First-principles data

Formula & Symmetry & System & Functional & Remark & B$_0$ [GPa] & measured \\
\hline
Sc$_2$TaNbO$_8$ & Cmmm, no. 65 & superlattice with 1/1 periodicity & GGA-PBE & - & 185 & - \\
LiTi$_2$O$_3$ & P$\bar{3}$m1, no. 164 & - & SevenNet-l3i5 (machine-learned potential) & - & 134 & - \\
La$_2$Te$_2$BrCl & P2$_1$/c, no. 14 & superlattice with 2/2 periodicity & MACE-MPA-0 (machine-learned potential) & - & 56 & - \\
zinc-blende GaSb & F-43m & - & revPBE & - & 43 & bulk modulus = 56.1 GPa (4-coordinated) \\
BiRuO$_3$ & R3c, no. 161 & - & SevenNet-0 (machine-learned potential) & doubtful: it relaxed to a cell whose proportions differ from the given one's by over 8% & 116 & - \\
Pt$_2$GeSi & Pmn2$_1$, no. 31 & - & MACE-MPA-0 (machine-learned potential) & - & 171 & - \\
PdCuInBi & P3m1, no. 156 & - & PET-MAD-S 1.6 (machine-learned potential) & - & 84 & - \\
In$_2$AlGaO$_6$ & R3, no. 146 & superlattice with 1/1 periodicity & SevenNet-l3i5 (machine-learned potential) & - & 162 & - \\
Zn$_4$P$_2$IBr & P3m1, no. 156 & superlattice with 1/1 periodicity & PET-OMat-S+D3(BJ) (machine-learned potential) & - & 34 & - \\
MgCd2ZnTe4 & Cm & - & PET-OMat-S (machine-learned potential) & - & 36 & - \\
Ti$_4$GaSn & P$\bar{3}$m1, no. 164 & superlattice with 2/2 periodicity & MACE-MPA-0 (machine-learned potential) & - & 134 & - \\
NiWNb2Mo4 & P4/mmm & 1 + 1 superlattice & GGA-PBE & - & 226 & - \\
PbSi2Ge3 & Imm2 & - & PET-MAD-S 1.6 (machine-learned potential) & - & 63 & - \\
MnFeC2O6 & R32 & 2 + 2 superlattice & CHGNet 0.3.0 (machine-learned potential) & not the ground state & 72 & - \\
AlInGaSb$_3$ & Pmn2$_1$, no. 31 & superlattice with 2/2 periodicity & MACE-MPA-0 (machine-learned potential) & - & 46 & - \\
Ga$_2$InAlN$_2$As$_2$ & Pm, No. 6 & 1/1 SL & MACE-MPA-0 (machine-learned potential) & - & 76 & - \\